| Compound | Method | Cl-H distance in the transition state (breaking bond) [Å] | H-O distance in the transition state (forming bond) [Å] | Magnitude of the transition state's imaginary frequency (rigid slab) [cm-1] | Net Bader charge on the adsorbate in the transition state [e] | Zero-point correction to the forward barrier [eV] |
|---|---|---|---|---|---|---|
| HCl_ads + O_ads -> OH_ads + Cl_ads on CoAl(110) (mixed Al/Co-terminated) | rev-vdW-DF2 | 1.32 | 2.16 | 81 | -1.49 | 0.02 |
| reaction HCl* + O* → OH* + Cl* on Si-terminated hexagonal MoSi2(10-11) | rev-vdW-DF2 | 1.70 | 1.12 | 96 | -1.57 | 0.01 |